First-principles data

Within ωB97M-V/SMD//B3LYP-D4, rupture of the Si–O linkage of Si(C<sub>2</sub>H<sub>5</sub>)(CH<sub>3</sub>)<sub>2</sub>–OSiH<sub>3</sub> by aqueous HF, as a cluster model of a silylated oxide or low-k film (extra explicit H2O: 3, etchant: 1 mol/L, pathway: direct, no adduct) (remark: this method missed its lab check; the change with temperature is unreliable) is found to have a free energy of activation ΔG<sub>act</sub> (80 °C, max. rise from reactants or any prior minimum) of 116.2 kJ mol⁻¹ and a base-10 logarithm of the per-bond Eyring rate in s⁻¹ at 80 °C and an etchant concentration of 1 mol L⁻¹ of -4.3.
Within LAK on r2SCAN geometries, an O atom (bonded to 1 In, 1 Ga and 1 Zn; 3.22 Å from the defect) at an O vacancy holding one H (charge +1; as H on metal; the missing O was bonded to 1 In and 3 Zn; nearest metals Zn at 1.8 Å, Zn at 1.8 Å, Zn at 2.0 Å, In at 2.4 Å and Ga at 3.6 Å) in amorphous multicomponent oxide with In, Ga and Zn cations in a mole ratio of 1:1:4 (remark: such values missed their lab check; a learned potential made the glass) is found to have a ¹⁷O quadrupolar coupling constant C_Q of 3.35 MHz.
Within HSE06 on r2SCAN geometries, an O atom (bonded to 2 Ga and 1 Zn at 1.82 to 1.98 Å) in amorphous multicomponent oxide with In, Ga and Zn cations in a mole ratio of 3:2:1 (pristine structure from quench run 6) (remark: such values missed their lab check; a learned potential made the glass) is found to have a ¹⁷O quadrupolar coupling constant C_Q of 5.23 MHz.
Within HSE06, a titanium vacancy in anatase TiO<sub>2</sub> in I4<sub>1</sub>/amd, No. 141 (net spin moment: 1 μB for charge -1, 0 μB for charge -2, metastable defect configuration for charge -2) (remark: one charge is never the lowest (negative U); the host also self-traps holes; such energies were too low in their lab check) is found to have an E<sub>em</sub> for hole capture at q = -2 (vertical, if radiative) of 0.79 eV.
Within HSE06, a defect pair of a silicon vacancy and an interstitial hydrogen atom in α-quartz SiO<sub>2</sub> in P3<sub>2</sub>21, No. 154 (M<sub>tot</sub> = 0 μ_B at q = -1, M<sub>tot</sub> = 1 μ_B at q = -2) (remark: a lower electronic state was found; one charge is never the lowest (negative U); such values missed their lab check) is found to have a Franck–Condon energy E<sub>FC</sub> in final charge state -1, from the ground-state geometry of initial charge state -2 of 3.05 eV.
the Cl-decorated V_O near the interface between the (100) face of orthorhombic HfO<sub>2</sub> and amorphous SiO<sub>2</sub> (in o-HfO<sub>2</sub>, 0.3 Å away from interface 1) was studied in HSE06 (remark: one site in one model; the passivant doesn't stay bonded at the defect; its depth differs with its charge), where its net spin magnetic moment in charge state +3 equals 0.00 Bohr magnetons, its closest-neighbor bond length of the Cl atom, to O, charge state +3 equals 1.674 angstrom and its atomic charge of Cl in the intrinsic atomic orbital basis, charge state +3 equals 0.31 e.
A defect pair of a substitutional nitrogen impurity at the oxygen site and an interstitial lithium atom in monoclinic HfO<sub>2</sub> (charge -1, spin 1/2, on the O site with 4 Hf at a mean 2.20 Å, about C1 symmetry, nucleus: Hf with 7 O at 2.05 to 2.24 Å, 3.41 Å from the atom with the most spin) was studied in DD-PBE0 on HSE06 geometries (remark: hardly checked against measurements for such a metal; this charge is never the stable one; the orbital term is left out, and may be large; the isotropic part lacks core polarization), where its A<sub>iso</sub>(¹⁷⁷Hf) equals 23.8 MHz and its ¹⁷⁷Hf dipolar HFC A<sub>dip</sub> (A∥ = A<sub>iso</sub> + 2A_dip) equals -1.02 MHz.
Within r2SCAN with half a core hole, an O atom (neighbours Ga at 1.88 Å (which has 4 O), Zn at 1.98 Å (4 O), Zn at 2.00 Å (4 O), Zn at 2.04 Å (4 O)) in amorphous Ga-Zn oxide (Ga:Zn = 1:2) (defect-free, quenched sample 6, 1 eV broadening, energy scale calibrated to ZnO's measured peak) (remark: not checked against measurements; a learned potential made the glass) is found to have an O K-edge XAS peak cross-section (1st of 2 peaks) of 1.79 Mb and an O K-edge XAS intensity at the top of peak 2 of 2 (as a cross section) of 0.44 Mb.
an extra La atom in densified amorphous SiO<sub>2</sub> (ε<sub>F</sub> = E<sub>g</sub>/2, referenced to the VBM) was studied in DD-PBE0 on r2SCAN geometries (remark: not checked against measurements; the glass is a bond-switching model), where its q of the most stable charge state equals 3 e.
An interstitial tantalum atom in GaN (charge +3, atom: Ga with 3 N at 1.93 to 2.01 Å, 1 Ta at 2.42 Å and 5 Ga at 2.45 to 2.49 Å, part of the defect) was studied in r²SCAN (remark: metastable, as the same atoms form a lower defect), where its ground-state q<sub>Bader</sub>(Ga) equals 0.86 e and its shift in the QTAIM atomic charge of Ga from its value in the defect-free crystal equals -0.75 e.
Within PBEsol ΔSCF on r2SCAN+rVV10 geometries, a C atom (in C8H21N2Si; bonded to 2 H, N and C; one of 4 alike) of reacted SiH2(NEt2)2 (split into C8H21N2Si (on Cu and O) and H (on Cu)) on clean (111) surface of Cu<sub>2</sub>O (0.81 nm⁻² coverage) (remark: not checked against measurements; another termination may be more stable; the surface is metastable, as it has a lower form; includes a rearrangement of the slab; other products may be lower) is found to have a C 1s CLS relative to the free SiH2(NEt2)2 molecule, C bound to 2 H, N and C of 0.43 eV.
Within RPBE//rev-vdW-DF2, CH<sub>3</sub>NCH* dissociation into CH<sub>3</sub>N* and CH* on the Co/Si-terminated CoSi<sub>2</sub>(110) surface is found to have a barrier height from the adsorbed reactant to the transition state of 1.14 eV.
The recoil ejection of SiF from the surface of (110)-oriented Si slab terminated with one H per top atom and then given 9.6 F-for-H substitutions per nm² (single 8.71 eV recoil event, entire SiF fragment knocked perpendicularly away from the surface, initially held by 3 Si–Si bonds with its Si atom 1.34 Å lower than the highest atom, lateral cell area 1.25 nm², 0 K) was studied in r2SCAN molecular dynamics, where its height gain of the SiF after 8.89 fs equals 0.52 angstrom, its height gain of the SiF after 18.4 fs equals 1.03 angstrom, its height gain of the SiF after 29.08 fs equals 1.51 angstrom, its height gain of the SiF after 42.29 fs equals 2.01 angstrom, its height gain of the SiF after 58.42 fs equals 2.51 angstrom and its height gain of the SiF after 80.29 fs equals 3.01 angstrom.
tetragonal (P42/nmc) Hf0.5Zr0.5O2 with uncompensated vacancies on 3.12% of the O sites (clamped to the polar phase's (001) plane at -2% biaxial strain, in its own lowest orientation, one quasi-random Hf16Zr16O62 cell) was studied in LDA (remark: the same calculation in r2SCAN+rVV10 missed its lab check), where its relative energy with respect to the ferroelectric Pca2_1 film equals 18.9 meV per formula unit.
Within r²SCAN, a defect pair of a substitutional phosphorus impurity at the silicon site and a silicon vacancy in beta-SiC (3C polytype, charge -1, Cs symmetry, local vibrational mode: the 3rd highest of 3, mostly of atoms other than the defect's P, in a phonon gap) is found to have a kinetic energy fraction of the mode localized on a C neighbor at 1.85 Å from the defect P of 0.58 and a fraction of the mode's kinetic energy localized on the defect's P atom of 0.07.
Within r²SCAN, As on Ge's site next to N on Ge's site in diamond-cubic Ge in Fd-3m (at the measured lattice, charge 0, C3v symmetry, local vibrational mode: the only one, 2-fold degenerate) is found to have an isotopic shift in harmonic frequency on replacing the defect's ¹⁴N with ¹⁵N of -17.8 cm^-1.